First-principles data

When an O atom (in O2S; bonded to S) of reacted SO2 (inserted into a surface Si-O bond) on amorphous SiO2 with 4.1 OH groups/nm² (adsorbate coverage of 0.69 per nm²) is calculated with HSE06 ΔSCF on r²SCAN+rVV10 geometries (remark: its lab check passed, but had no case like this; one small patch, and a learned potential made the glass; the surface is metastable, as it has a lower form; other products may be lower), the core-level O 1s binding energy (from the vacuum level of the adsorbate-free surface, calibrated to one measured line) is 538.18 eV and the core-level O 1s binding-energy shift (relative to the substrate's own line) is 0.01 eV.
When a surface O atom (bonded to 2 Hf, and to Al of the adsorbate; 1.6 Å below the adsorbate-free surface's top heavy atom) beside intact adsorbed AlCl3 on amorphous HfO2 with 6.7 OH groups/nm² (adsorbate coverage of 0.84 per nm²) is calculated with PBEsol ΔSCF on r²SCAN+rVV10 geometries (remark: its lab check passed, but had no case like this; one small patch, and a learned potential made the glass; a bond of the surface opens), the core-level O 1s binding energy (from the vacuum level of the adsorbate-free surface, calibrated to one measured line) is 535.32 eV and the core-level O 1s binding-energy shift (relative to the substrate's own line) is 0.81 eV.